## Ir(PF<sub>3</sub>)<sub>4</sub> + NH<sub>3</sub> abstraction channel of the gas-phase IrH(PF<sub>3</sub>)<sub>4</sub> + NH<sub>2</sub> reaction
transition-state theory with Eckart tunneling on ωB97M-V//ωB97X-D3(BJ) results
remark: not checked against measurements; overstated, as the saddle lies below the reactants; strong spin-orbit coupling is left out
log10 P<sub>rxn</sub> (per collision, T = 100 °C, high-pressure limit): -4.0
log10 P<sub>rxn</sub> (per collision, T = 200 °C, high-pressure limit): -4.0
log10 P<sub>rxn</sub> (per collision, T = 300 °C, high-pressure limit): -4.1
log10 P<sub>rxn</sub> (per collision, T = 400 °C, high-pressure limit): -4.1

## ZrSiO4 (I41/amd), La on Zr's site next to N on O's site, charge +1, spin 1/2, about C1 symmetry, nucleus: Zr with 7 O at 2.04 to 2.50 Å and 1 N at 2.26 Å, 2.26 Å from the atom with the most spin
DD-PBE0 on HSE06 geometries results
remark: a lower, rearranged state exists; the isotropic part is numerically unsure by about 3 MHz; the isotropic part lacks core polarization
isotropic component of the ⁹¹Zr hyperfine tensor: 9.51 MHz

## α-PbO2-type TiO2 with 4 Zn for Ti and 8 Ta for Ti in 12 formula units, lowest arrangement found, stress-free
HSE06 on r2SCAN+rVV10 geometries results
remark: the same calculation in r2SCAN+rVV10 missed its lab check; these methods wrongly put other TiO2 phases below rutile; the α-PbO2-type cell's phonons weren't tested
relative phase energy E − E(rutile): 31.6 meV per formula unit

## wurtzite AlN, Ta atom occupying an Al lattice site (Ta<sub>Al</sub>), charge 0, spin 1, about C3v symmetry, nucleus: Al with 4 N at 1.89 to 1.97 Å, 4.62 Å from the atom with the most spin
HSE06 results
remark: the isotropic part lacks core polarization
smallest-magnitude principal value of the ²⁷Al hyperfine tensor: -1.58 MHz
intermediate-magnitude principal value of the ²⁷Al hyperfine tensor: -1.58 MHz
principal ²⁷Al hyperfine coupling of largest magnitude: -1.73 MHz

## interfacial S at coincident Ru(0001)/w-AlN(000-1) (N-terminated), solute coverage 1 atom per 0.76 nm², 4:3 coincidence cell, 30° rotation, AlN strained 0.5% and 0.5%
r²SCAN results
remark: not checked against measurements; an idealized interface, with no sites tried inside the AlN
E<sub>seg</sub>^FS, solute from a bulk substitutional site in Ru to the Ru fracture surface (negative = binding): -4.79 eV

## bare, distorted (100) surface of cubic TaN, Cl atom (bonded to Zr, and to Ta of the surface; one of 4 alike) of intact adsorbed ZrCl4, adsorption density 0.65 nm⁻²
RPBE ΔSCF on r2SCAN+rVV10 geometries results
remark: not checked against measurements; the thin slab distorts; the surface is metastable, as it has a lower form; the slab is probably too thin, so it may be 0.4 eV off
ΔBE(Cl 2p3/2) vs. Cl bonded to Zr in ZrCl<sub>4</sub>(g) (adsorbate-free surface work function Φ added): -3.08 eV

## clean (001) face of HfO<sub>2</sub> in the monoclinic phase, Si atom (bonded to N and 3 C) of intact adsorbed SiMe3(NMe2), adsorption density 0.95 nm⁻²
r2SCAN+rVV10 results
remark: the surface is metastable, as it has a lower form; a bond of the surface opens
interatomic distance between bonded Si and N atoms: 1.84 Å
distance from Si to its nearest bonded C neighbour: 1.86 Å
longest Si–C bond length: 1.88 Å
height h above the top non-H atom of the adsorbate-free slab: 2.5 Å

## cubic Y2O3 (Ia-3), Bi on Y's site, in its lowest form at each charge
r²SCAN results
remark: its two charges lie on unlike sites or axes; not checked against measurements
trap level E<sub>t</sub> − E<sub>v</sub> (2-/0): 3.91 eV
pressure coefficient of the (0/-2) transition level relative to the valence band maximum: 36 meV/GPa
pressure derivative of the (0/-2) level depth below the conduction-band minimum: -8 meV/GPa

## one adsorbed antimony atom at a step with a triangular microfacet (B type) on the (111) surface of silver
PBEsol results
remark: not checked against measurements
ΔE<sub>ads</sub> at the bottom of the step, from the free atom (negative for exothermic adsorption): -3.786 eV

## 0.5 ML O(3-fold hollow)/Mo(110)-(2×1), Cl atom (bonded to W, and to 2 Mo of the surface) of intact adsorbed WCl5, adsorption density 0.89 nm⁻²
RPBE ΔSCF on r2SCAN+rVV10 geometries results
remark: not checked against measurements; partly dissociated, with a bond stretched by over 18%; at best metastable, as a reacted form is lower
ΔBE(Cl 2p3/2) vs. Cl bonded to H in HCl(g) (adsorbate-free surface work function Φ added): -3.75 eV

## an As vacancy near the interface of Al2O3 on Ga-terminated GaAs(001), 7.6 Å into the GaAs from interface 1, the upper cation-terminated (001) face of GaAs against Al2O3, at a site bonded to 4 Ga
TASK results
remark: one site in one model; one charge is only metastable; the same calculation in HSE06 missed its lab check
defect transition level (+3/+2) above E<sub>V</sub> of GaAs: -0.22 eV
defect transition level (+3/+1) above E<sub>V</sub> of GaAs: -0.43 eV
defect transition level (+2/+1) above E<sub>V</sub> of GaAs: -0.65 eV

## a-Nb<sub>2</sub>O<sub>5</sub>, one N2 molecule, at one cell's bottleneck, in a ring of 6 Nb and 6 O atoms, centred 1.72 Å from the nearest atom of the undisturbed glass, closest contact N to O 2.41 Å, at the transition state
r2SCAN+rVV10 results
remark: a learned potential made the glass
net Bader charge on the molecule: -0.06 e
guest molecule bond length: 1.115 Å
maximum host-atom displacement: 0.80 Å
glass-network distortion energy ΔE<sub>dist</sub>: 0.95 eV